Sr2CaIrO6 (strontium calcium iridium oxide) (P21/c, No. 14) by DFT (r2SCAN) => density 6.07 g/cm^3, ΔE vs. competing phases -42 meV per atom, E_coh per atom 5.35 eV atom⁻¹
Sr4Ga2HfWO12 (P4/m), neutral O vacancy, O-rich by DFT (r2SCAN) => formation energy 5.50 eV
K2BeS2 (Ibam) by DFT (r2SCAN) => energy gain upon hole self-trapping 0.31 eV, self-trapped hole level depth 1.37 eV
PdTi4Te8 (P-3m1), (0001) surface, slab: large by the study of adsorption in BEEF-vdW (on RPBE's structures) => BEEF-vdW ensemble uncertainty in the O adsorption energy 0.64 eV
LiLa2TaO6 (P21/c) by DFT (r2SCAN) => G-modulus 57 GPa, Young modulus 145 GPa
Fr2Sc4O7 (P21/c), (010) surface by r2SCAN+rVV10 => surface energy per unit area 0.39 J/m²
Li2Pd2B (P4/mbm), face: (0 0 1) by DFT (r2SCAN) => {001} Wulff area fraction 31 %
AgCu4I5 (I-4), (120) surface by DFT (r2SCAN) => surface energy per unit area 0.12 J/m²
Ca3AlN3 (calcium aluminum nitride) (P21/c, No. 14) by r2SCAN+rVV10 => net spin moment 0.00 μB per atom
HfZr3O8 (hafnium zirconium oxide) (P-1, No. 2), (102) surface by DFT (r2SCAN) => surface energy per unit area 1.48 J/m²
intermetallic Ta2IrAl3 (P4/mmm, No. 123) by DFT (r2SCAN) => G-modulus 97 GPa, Young modulus 248 GPa
ScPt5Te2 (scandium platinum telluride) (I4/mmm, No. 139) by DFT (r2SCAN) => enthalpy of formation -0.77 eV atom⁻¹
intermetallic BaZr4Ru2Bi2 (P4/mmm, No. 123) by DFT (r2SCAN) => γ (most stable face and termination) 0.37 J/m², WF of the most easily formed facet in its most stable termination 3.81 eV
Li2Hf3N4 (lithium hafnium nitride) (P63mc, No. 186), (0001) surface by DFT (r2SCAN) => surface energy per unit area 0.35 J/m²
FeCoP (iron cobalt phosphide) (P-62m, No. 189) by DFT (r2SCAN) (remark: the magnetic order is undecided) => net spin moment 0.74 μB per atom
RbYTi2O6 (rubidium yttrium titanium oxide) (P4/mmm, No. 123) by r2SCAN+rVV10 => bulk modulus B 90 GPa
intermetallic NiPd5 (P4/mmm, No. 123) by DFT (r2SCAN) => elongation of the equilibrium morphology 1, flatness of the equilibrium crystal habit 1.04, area-weighted mean surface energy from the Wulff construction 1.64 J/m², formation energy at a particle size of 5 nm 0.175 eV atom⁻¹, degree of sphericity of the equilibrium crystal habit 0.93
Mg2Zn2Te3Se (P-4m2) by DFT (r2SCAN) => enthalpy of formation -0.90 eV atom⁻¹
MgZn3AlAsS4 (P1) by hybrid DFT (HSE06) => calculated minimum direct energy gap 3.15 eV
Li4CdGe2TeSe6 (Cc) by derived from HSE06, and from the study of doping limits (r2SCAN+rVV10, against HSE06's band edges) => doping-limit window width 0.66 eV
BaAc5Te8 (barium actinium telluride) (I-4, No. 82) by r2SCAN+rVV10 => density 7.57 g/cm^3, ΔE vs. competing phases -15 meV per atom, E_coh per atom 4.88 eV atom⁻¹, density of states at the Fermi energy 0.56 per eV per atom
Zr12PtC8Bi8 (R-3m) by DFT (r2SCAN) => enthalpy of formation -0.73 eV atom⁻¹
NaCl-type ScBi by r2SCAN+rVV10 => area-weighted mean surface energy from the Wulff construction 0.68 J/m², area fraction of the dominant facet family in the Wulff shape 100 %, flatness of the equilibrium crystal habit 1, elongation of the equilibrium morphology 1, degree of sphericity of the equilibrium crystal habit 0.81, formation energy at a particle size of 5 nm -0.687 eV atom⁻¹
Bi3GeVMoO12 (P1, No. 1) by DFT (r2SCAN) => density 7.13 g/cm^3, ΔE vs. competing phases 22 meV per atom